DFT results

tetragonal HgZnSTe [No. 115]
functional: MACE-MPA-0 (machine-learned potential)
volume: 28.1 Å³/atom

elemental gallium-I, at p = 4 GPa
functional: DFT-PBE
density of states within about 0.2 eV of the Fermi level: 0.202 states/eV per atom
mean Fermi velocity: 7.802 10⁵ m/s

rhombohedral Hf₄ZrN₅ [No. 166], at p = 3 GPa
functional: DFT-PBEsol
lattice constant a: 3.173 Å
lattice constant c: 38.89 Å
density: 12.86 g/cm³
mean distance to the nearest neighbour: 2.233 Å
shortest distance from Zr to its first shell of neighbours: 2.281 Å
longest distance from Zr to its first shell of neighbours: 2.281 Å

trigonal HfZrS₃Se [No. 156]
functional: HSE06@PBE
calculated smallest direct gap: 2.288 eV

orthorhombic HfSiO₄ (hafnium(IV) silicate) [No. 20], lattice parameters set to GeSiO₄ values
functional: HSE06@PBE
calculated band gap: 6.63 eV
experiment: unstrained HfSiO4 (amorphous): band gap 6.0 eV

SrMg2N2 [P4mm]
functional: AM05
shear modulus (Hill average): 31.89 GPa
Young's modulus (Hill average): 83.87 GPa
elastic constant C11: 175.9 GPa
elastic constant C12: 14.81 GPa
elastic constant C13: 39.55 GPa

tetragonal Ga₂TeS [No. 123]
functional: DFT-PBEsol
formation energy: -0.26 eV/atom

rhombohedral Bi₂RuFeO₆ [No. 146], biaxially strained by -2% in the (0001) plane
functional: DFT-PBEsol
net magnetic moment: 0.39 μB/atom

TiSi2O6 [C2], +1.5% biaxial strain in the (001) plane, other dimensions held
functional: DFT-PBE
mean distance to the nearest neighbour: 1.654 Å
shortest distance from O to its first shell of neighbours: 1.630 Å
longest distance from O to its first shell of neighbours: 1.821 Å

hexagonal NbMo₃N₄ [No. 187], P6̄m2-ordered, unlike-pair fraction 6%
functional: PET-MAD-S 1.6 (machine-learned potential)
energy relative to the P-6m2 order with 12% unlike pairs: 2.471 meV/atom

Al4PAs3 [Amm2], +2.25% biaxial strain in the (001) plane, other dimensions held
functional: PET-OMat-S+D3(BJ) (machine-learned potential)
energy relative to the unstrained cell: 11.39 meV/atom
mean in-plane stress, positive in tension: 3.515 GPa

rhombohedral InGaSeTe [No. 160], biaxially strained by -3% in the (0001) plane
functional: B3LYP
remark: doubtful: the step to a band edge, which was taken from another method's bands, may not hold here
calculated band gap: 0.95 eV